Simulation summary

At the PBE+D3(BJ) level, Zr2Sn2S5Se3 in Pm shows a mean spacing of neighbouring layers of 5.871 Å.
At the rVV10 level, CoC2N2S2 in C2/m, no. 12 shows a mean spacing of neighbouring layers of 5.703 Å.
At the PBE+D3(BJ) level, In2Ga2S3Te in Cm, no. 8 shows a mean spacing of neighbouring layers of 8.345 Å.
According to rVV10, Ge4NF4Cl in Cm, no. 8 has a mean spacing of neighbouring layers of 5.077 Å.
At the PBE+D3(BJ) level, arsenic selenide in P21/c, no. 14 shows a mean spacing of neighbouring layers of 4.852 Å.
According to PBE+D3(BJ), HfTaTe4 in P2/m, no. 10 has a mean spacing of neighbouring layers of 6.554 Å.
According to PBE+D3(BJ), ordered InSe0.625S0.375 in Cm, no. 8 has a mean spacing of neighbouring layers of 8.198 Å.
According to PBE+D3(BJ), HfSn2S4Se2 in Cm, no. 8 has a mean spacing of neighbouring layers of 5.907 Å.
At the r2SCAN+D3(BJ) level, SnSSe in Cm, no. 8 shows a mean spacing of neighbouring layers of 6.122 Å.
According to PBE+D3(BJ), SnPtSe4 in C2/m, no. 12 has a mean spacing of neighbouring layers of 5.486 Å.
According to rev-vdW-DF2, Ge2BiSb3Te8 in Cm, no. 8 has a mean spacing of neighbouring layers of 13.82 Å.
According to rVV10, a 2D sheet of SnCuO2 in P4mm, no. 99 (N = 2 layers) (remark: doubtful) has a mean spacing of neighbouring layers of 4.416 Å.
At the PBE+D3(BJ) level, NbWS2Se2 in Cm, no. 8 shows a mean spacing of neighbouring layers of 6.071 Å.
At the PBE+D3(BJ) level, In3TeSeS in Cm shows a mean spacing of neighbouring layers of 8.486 Å.
At the PBE+D3(BJ) level, W2SSe3 in C2/m shows a mean spacing of neighbouring layers of 6.329 Å.
According to PBE+D3(BJ), ordered W0.5Mo0.5S2 in Pm, no. 6 has a mean spacing of neighbouring layers of 6.010 Å.